Calculated properties

[DFT (PBEsol)] Al4PAsSb2 (Cm): theoretical density = 3.766 g/cc, average distance from each atom to its closest neighbor = 2.477 angstrom, lattice constant a = 13.73 angstrom, cell length b = 4.151 angstrom, lattice parameter c = 7.191 angstrom, angle between the a and c axes of the conventional cell = 100.1 deg